HSE06-D3(BJ)//r²SCAN+rVV10 with a CCSD(T) cluster correction run on SiO2 (amorphous, OH surface density 4.1/nm²), etch step (*O)SiF3 + PF3(g) → *OPF2 + SiF4(g) (PF3 breaking the last Si-O back bond; once the site has reacted with 2 HF), reacting Si initially has nearest neighbors F at 1.56, 1.57 and 1.57 Å and O at 1.60 Å and loses its bond to the one at 1.60 Å, 1.45 nm² cell (remark: not checked against measurements; a better way to the gas may need less; one patch of a glass that a learned potential made; one site of one small amorphous model; the surface is metastable, as it has a lower form) finished: desorption energy E_des of the volatile product = 0.24 eV
rev-vdW-DF2//r²SCAN+rVV10 run on Cl/Si(001)-(2×1) with rebonded SB-type steps, reaction Si2H6(g) + Cl* → SiH3* + SiH3Cl(g) (exchange with a surface group; the two bonds swap partners) at a surface Si atom that is rebonded to a step, in-plane supercell area 4.73 nm² (remark: not checked against measurements; includes a rearrangement after desorption; other bonds change too; the product isn't quite the equation's) finished: desorption energy of the gas-phase product = -1.64 eV